Calculations on a neutral V_Si center (site 3 of 7) in GeSi₁₁ (Pmm2, orthorhombic) (24-atom cell) with DFT-PBE (remark: doubtful) yield a net spin magnetic moment per cell of 0.219 μB and a largest local spin magnetic moment μ_spin of 0.022 μB.
Calculations on an In_Zn center in sphalerite (ZnS) (1 in 16) with DFT-PBE yield a net spin magnetic moment per cell of 0.926 μB and a largest local spin magnetic moment μ_spin of 0.163 μB.
Calculations on a Cd_In center in ordered In₀.₂₅Ga₀.₇₅S (P3m1, trigonal) (1 in 4) with PBE+D3(BJ) (remark: doubtful) yield a net spin magnetic moment per cell of 0.187 μB and a largest local spin magnetic moment μ_spin of 0.013 μB.
With DFT (LDA), we obtain for a neutral Cuᵢ center in Mg₂TiGeO₆ (R3, rhombohedral) (40-atom cell) (remark: doubtful) a net spin magnetic moment per cell of 0.394 μB and a largest local spin magnetic moment μ_spin of 0.090 μB.
With r2SCAN+D4, we obtain for a neutral Pᵢ center in Ga₄NP₃ (P4̄m2, tetragonal) (32-atom cell) a net spin magnetic moment per cell of 1 μB and a largest local spin magnetic moment μ_spin of 0.100 μB.
Calculations on an O_N center (next to 3 Ge) in ordered Ge₁.₅Si₁.₅N₄ (P6̄, hexagonal) (1 in 16) with optB86b-vdW (remark: doubtful) yield a net spin magnetic moment per cell of 0.333 μB and a largest local spin magnetic moment μ_spin of 0.035 μB.
Calculations on a neutral V_B center in KBBF (KBe₂BO₃F₂) (36-atom cell) with DFT-PBE yield a net spin magnetic moment per cell of 2.999 μB and a largest local spin magnetic moment μ_spin of 0.708 μB.
With PBE+D3(BJ), we obtain for a Zn_Ga center (site 1 of 2) in ordered In₀.₅Ga₀.₅Se (P3m1, trigonal) (1 in 8) (remark: doubtful: the moment doesn't fit the electron count, so bands are partly filled on this k-mesh) a net spin magnetic moment per cell of 0.553 μB and a largest local spin magnetic moment μ_spin of 0.020 μB.
With DFT-HSE06, we obtain for Sb substituting for Te in W3MoSe6Te2 (Pmm2) (1 in 4) (remark: doubtful) a net spin magnetic moment per cell of 0.000 μB and a largest local spin magnetic moment μ_spin of 0.000 μB.
With PBE+D3, we obtain for an As_C center in zinc blende GeC (1 in 16) (remark: doubtful) a net spin magnetic moment per cell of 0.340 μB and a largest local spin magnetic moment μ_spin of 0.007 μB.
With rSCAN, we obtain for a neutral V_Mg center (site 1 of 2) in ordered MgGe₀.₅Si₀.₅N₂ (Pc, monoclinic) (32-atom cell) a net spin magnetic moment per cell of 2 μB and a largest local spin magnetic moment μ_spin of 0.354 μB.
Calculations on a Se_Cl center in Cs₂ReCl₆ (Fm3̄m, cubic) (1 in 24) with DFT (LDA) yield a net spin magnetic moment per cell of 10.96 μB and a largest local spin magnetic moment μ_spin of 2.139 μB.